Simulation summary

According to py-sc-fermi, on r2SCAN's energies with HSE06's band edges, Zn2Al2S5 (space group P21) (put: acceptor, on: cation, density: 19, kelvin: 700, level: hse06-edges, depth: 2.2) (remark: or less, with a chosen level of 2.2 eV) has a log10 of the free holes per cm³ at 700 K of 7.5.
At the py-sc-fermi, on r2SCAN's energies with HSE06's band edges level, Al2MoO6 (space group P42/mnm, tetragonal) (remark: perhaps far too low) shows a log10 of the free holes per cm³ at 700 K of 5.8.